Calculated properties

Within B1WC, In3GaV4O16 in No. 5 (remark: doubtful: it includes the strain energy of another functional's geometry) is found to have an energy of mixing from InVO4 and GaVO4 in the P2/c structure of 11.49 meV/atom.